Simulation summary

| Compound | Space group | System | Method | Substitution energy E$_{sub}$ [eV] |
|---|---|---|---|---|
| Mg2ZnS2Se | Cmc21 | Ga substituting for Zn, 1 in 8 | SevenNet-l3i5+D3(BJ) (machine-learned potential) | 0.38 |
| K2Ca2PAs | P4mm | Si substituting for As, 1 in 4 | r2SCAN | 3.24 |